Task: estimate the PBEsol ΔSCF on r²SCAN+rVV10 geometries result for a surface O atom (bonded to H and Ta, and to Al of the adsorbate; 2.2 Å below the adsorbate-free surface's top heavy atom) beside the adsorbed product of the step O-H* + AlMe3 → O-AlMe2* + CH4 on non-crystalline Ta₂O₅ carrying 4.7 OH per nm² of surface (adsorption density 0.79 nm⁻²) (remark: its lab check passed, but had no case like this; one small patch, and a learned potential made the glass; the surface is metastable, as it has a lower form; the product may have lower forms).
Answer: oxygen 1s ionisation energy referred to the adsorbate-free surface's vacuum level after calibration against a single measured line 536.54 eV and oxygen 1s core-electron binding energy shift (ΔCEBE) from the same level in the substrate 1.20 eV

Q: What does r2SCAN meta-GGA give for the fcc Rh(111) / 4 atomic planes of rock-salt TaC(001) / fcc Rh(111) junction (listed from the bottom up, matched at 5:3:5 surface cells, strained by up to 2.9%, each crystal's close-packed rows turned from the last one's by 14° then 14°, the two leads aligned) (remark: an idealized interface)?
A: The TaC/upper Rh interfacial interlayer spacing is 2.22 Å, the nearest-neighbour C–Rh spacing (minimum) between the TaC and the overlying Rh is 2.07 Å and the nearest-neighbour Ta–Rh spacing (minimum) between the TaC and the overlying Rh is 2.57 Å.

Task: estimate the transition-state theory on PBEsol result for an isolated Ru adatom at the B-type step of Ru(0001), triangular microfacet, with every third step-edge site occupied by W (remark: the same calculation in r2SCAN+rVV10 missed its lab check on barriers; the added element's arrangement is assumed).
Answer: edge-diffusion jump rate per path along the base of the step at 25 °C 0.35 s⁻¹, edge-diffusion jump rate per path along the base of the step at 100 °C 120 s⁻¹, edge-diffusion jump rate per path along the base of the step at 250 °C 100000 s⁻¹ and edge-diffusion jump rate per path along the base of the step at 400 °C 4.1e+06 s⁻¹

Task: estimate the r²SCAN+rVV10 with its own Born charges and ε∞ result for SrTiO₃ in the perovskite structure with 1 In and 1 F substituting for Ti and O, respectively, per 4 f.u. (lowest-energy config. found, stress = 0, SG P1, pseudocubic a ≤ b ≤ c, single domain, 0 K, const. strain) (remark: this method missed its lab check; a very soft mode makes the permittivity uncertain along one axis; the cell is polar, so this may be a frozen ferroelectric's response; omits the quantum motion that keeps real SrTiO3 non-polar).
Answer: static κ along the a axis 104, ε_b(0) 50.4 and c-axis static κ 42.6

Task: estimate the ωB97M-V//ωB97X-D3(BJ) result for the gas-phase dissociation SiCl3(NMe2)⁺ → SiCl2(NMe2)⁺ + Cl (remark: not checked against measurements).
Answer: reaction energy for dissociation at 0 K 2.80 eV

Q: What does r²SCAN+rVV10 give for initially unpassivated TiN(100) with bromine adsorbed to an areal density of 5.6 atoms/nm² (cell area 0.71 nm²) (remark: from a provisional projection)?
A: The ⟨ICOHP⟩ of Br–Ti bonds, added Br bound to 1 Ti is -4.30 eV and the ICOBI_avg (Br–Ti) for added Br with 1 Br–Ti bonds is 0.96.

Task: estimate the ωB97X-D3(BJ) result for gaseous YOCl⁺ (doublet, cation of: chlorooxoyttrium).
Answer: harmonic frequency ω_1 (of 3 modes, lowest first) 102 cm⁻¹, harmonic frequency ω_2 (of 3 modes, lowest first) 442 cm⁻¹ and harmonic frequency ω_3 (of 3 modes, lowest first) 639 cm⁻¹

Task: estimate the LAK on r²SCAN geometries result for a Ga atom (bonded to 4 O; 3.90 Å from the defect) at an O vacancy (charge +2; the missing O was bonded to 2 Ga and 2 Zn; nearest metals Zn at 2.1 Å, Ga at 2.3 Å, Ga at 2.4 Å, Zn at 2.4 Å and Ga at 2.9 Å) in low-density amorphous InGaZnO₄ (5.53 g/cm³) (remark: such values missed their lab check; a learned potential made the glass).
Answer: ⁷¹Ga quadrupolar coupling constant C_Q -7.8 MHz

Task: estimate the r²SCAN ΔSCF on HSE06 geometries result for a Si atom (bonded to 4 Si at 2.35 to 2.44 Å; 3.8 Å from the defect's centre; 3.2 Å into the Si from the interface) at a Si vacancy (charge 0; 0.6 Å into the Si from the interface) in a stack of Si₄O₅N₂ layer on the (001) surface of silicon (remark: atoms' shifts narrowly missed their lab check; one small model of the interface; atoms move off their sites; the frozen core made Si's shifts 12% too large in test molecules).
Answer: ΔBE(Si 2p) vs. the interior mean of defect-free Si 0.10 eV

Task: estimate the HSE06 on r²SCAN geometries result for an O atom (bonded to 3 Ga; 2.43 Å from the defect) at an O vacancy holding two H (charge +2; as one H on metal and a hydroxyl; the missing O was bonded to 4 Ga; nearest metals Ga at 1.8 Å, Ga at 2.1 Å, Ga at 2.2 Å, Ga at 2.4 Å and Ga at 3.3 Å) in Ga₂O₃ in the amorphous phase (remark: such values missed their lab check; a learned potential made the glass).
Answer: C_Q(¹⁷O) 4.39 MHz

Q: What does ωB97M-V//ωB97X-D3(BJ) give for the gas-phase reaction WF6 + Si(OCH3)(OSiH3)3 → W(CH3O)F5 + SiF(OSiH3)3 (second reactant: a molecular model of a methoxy group; surface modeled: silica) (remark: not checked against measurements)?
A: The ΔH_r(T = 298 K) is -48.9 kJ mol⁻¹, the Δ_rG(100 °C, 1 bar) is -54.0 kJ mol⁻¹, the Δ_rG(200 °C, 1 bar) is -55.5 kJ mol⁻¹, the Δ_rG(300 °C, 1 bar) is -57.0 kJ mol⁻¹ and the Δ_rG(400 °C, 1 bar) is -58.5 kJ mol⁻¹.

Q: What does rev-vdW-DF2 give for the reaction of adsorbed N₂H₄ with adsorbed Br to give adsorbed NH₂NH and adsorbed HBr on Mo(110) pre-covered with 5.3 Br atoms per nm² (A = 1.12 nm²) (remark: this method missed its lab check on clean surfaces' barriers; the layer rearranges into a higher form than its reference, and a lower one may exist; the clean surface's value is doubtful)?
A: The ΔΔE_TS (covered − clean, each vs. gas phase) is 0.87 eV.

Q: What does rev-vdW-DF2 give for the SiClF₂_ads → SiClF_ads + F_ads step on the Ru/Si-terminated surface of CsCl-type RuSi(110) (remark: not checked against measurements)?
A: The reaction energy for separately adsorbed reactants and products is 0.79 eV.

Task: estimate the LAK on r²SCAN geometries result for an In atom (neighbours O at 2.16, 2.20, 2.21 and 2.21 Å; nearest metal Zn at 3.07 Å; 1.97 Å from the defect) with the most spin in its sphere at an O vacancy (charge +1; the missing O was bonded to 3 In and 1 Zn; nearest metals In at 2.0 Å, Zn at 2.1 Å, In at 2.2 Å, In at 2.6 Å and Zn at 3.6 Å) in amorphous oxide with a metal composition of In:Ga:Zn = 2:1:2 (remark: not checked against measurements; a learned potential made the glass; the isotropic part lacks core polarization; this form is never the stable one in HSE06).
Answer: isotropic hyperfine interaction with the indium-115 nucleus 3584 MHz, smallest-magnitude principal value of the ¹¹⁵In hyperfine tensor 3489 MHz, principal hyperfine parameter A_ii of ¹¹⁵In (second largest in magnitude) 3490 MHz and principal value of A(¹¹⁵In) with the largest magnitude 3774 MHz

Q: What does HSE06 on r²SCAN+rVV10 geometries give for t-phase Hf₀.₅Zr₀.₅O₂ (P42/nmc) with 6.25% La (cation-site basis) and 1.56% compensating O vacancies (O-site basis) (in-plane cell vectors of the polar phase's (111) plane scaled by 0% biaxial strain, own orientation of lowest energy, one special quasi-random Hf₁₅Zr₁₅La₂O₆₃ cell) (remark: the same calculation in r2SCAN+rVV10 missed its lab check; the tetragonal cell is distorted, and is tetragonal only on average)?
A: The relative energy (polar Pca2_1 film = 0) is 16.8 meV per formula unit.

Q: What does harmonic transition-state theory on r²SCAN+rVV10//rev-vdW-DF2 give for the reaction CH3O* → CH3* + O* on Si-terminated IrSi(011) (axes b < a < c) (remark: the same calculation in rev-vdW-DF2 missed its lab check on barriers)?
A: The log10 of the rate constant of the forward reaction in s⁻¹ at 200 °C is -11.7, the log10 of the rate constant of the forward reaction in s⁻¹ at 300 °C is -7.6, the log10 of the rate constant of the forward reaction in s⁻¹ at 400 °C is -4.6 and the common logarithm of the rate constant of the back reaction in s⁻¹ per site, at 300 °C and unit coverages is -7.3.

Task: estimate the B2GP-PLYP-D3(BJ)//ωB97X-D3(BJ) result for gaseous Si(OMe)2(OEt) (name: ethoxodimethoxosilicon) (remark: not checked against measurements).
Answer: vertical ionization energy 7.50 eV, adiabatic ionization potential 5.88 eV, vertical electron affinity EA_v 0.42 eV, adiabatic EA 1.31 eV and VDE of the anion 2.23 eV

Q: What does r2SCAN meta-GGA give for an O atom (bonded to 1 Ga and 3 Zn; to 1 Ga and 2 Zn without the defect; 2.76 Å from the defect) at an O vacancy holding two H (charge +2; as one H on metal and a hydroxyl; the missing O was bonded to 2 Ga and 1 Zn; nearest metals Ga at 1.8 Å, Zn at 1.9 Å, Ga at 2.0 Å, Ga at 3.2 Å and Ga at 3.4 Å) in amorphous oxide with a metal composition of In:Ga:Zn = 1:1:4 (remark: such values missed their lab check; a learned potential made the glass)?
A: The C_Q(¹⁷O) is -3.48 MHz and the quadrupolar asymmetry is 0.60.

Task: estimate the r2SCAN meta-GGA result for a silicon-for-titanium substitution in Al₃Ti (space group I4/mmm, #139) (D0₂₂ phase).
Answer: relaxation volume V_rel calculated with a supercell of 256 lattice sites 1.5 Å³, minimum interatomic distance between the defect atom and Al 2.72 Å and net atomic charge of the Si defect atom from Bader analysis -1.26 e

Q: What does r²SCAN+rVV10 give for bare HfO₂(001) (monoclinic, rearranged, 5.7 O replaced per nm², 2 Br added per O removed) (cell area 1.05 nm²) (remark: a rebuilt layer, which a real surface needn't reach)?
A: The no. of broken back bonds (whole cell) is 5.

Q: What does HSE06-D3(BJ)//r²SCAN+rVV10 give for the ligand transfer F* + SiHCl(CH3)2 → Cl* + SiHF(CH3)2, which hands Cl to a top Ga atom (originally bonded to 5 F) on fivefold-coordinated site on GaF₃(01-12) (cell area 2.01 nm²) (remark: not checked against measurements)?
A: The pre-reaction adsorption energy, negative for a bound state is -1.05 eV and the final-state energy before desorption, relative to the separated reactants is -1.25 eV.

Task: estimate the LC-ωPBE-D3(BJ)/SMD//B3LYP-D4 result for Si–C bond scission in SiF₃–CH₃ (low-k SiCOH cluster model) by HF together with H₃O⁺ in water (3 more waters included explicitly, 1 mol dm⁻³ etchant with its components already associated, proceeds associatively) (remark: this method missed its lab check).
Answer: G_rel of the reactant complex (RC) at 25 °C, with the infinitely separated reactants set to zero 32.8 kJ mol⁻¹, G(TS1) − G(separated reactants) for Si–F formation at 25 °C 56.4 kJ mol⁻¹, G_rel of the intermediate (adduct, 25 °C, separated reactants as reference) 50.6 kJ mol⁻¹, Gibbs energy of the second transition state relative to the separated reactants (Si-O forms, Si-C breaks and H transfer, 25 °C) 155.3 kJ/mol and product-complex free energy at 25 °C, referenced to the free reactants -39.1 kJ mol⁻¹

Q: What does rev-vdW-DF2 give for the SiCl₄ adsorbate on a tetragonal MoSi₂(112) slab with Si termination and a pre-existing N adlayer of 7.3 atoms nm⁻² (A = 1.24 nm²) (remark: the surface itself rearranges; the layer has a lower arrangement that the search missed; may include a further rebuilding of the surface)?
A: The longest Cl–Si bond in the adsorbed species is 2.05 Å.

Task: estimate the B2GP-PLYP-D3(BJ)//ωB97X-D3(BJ) result for the gas-phase dissociative ionization e⁻ + SnMe(OH) → Sn(OH) + CH3⁺ + 2 e⁻ (remark: not checked against measurements).
Answer: thermodynamic threshold energy at 0 K 12.19 eV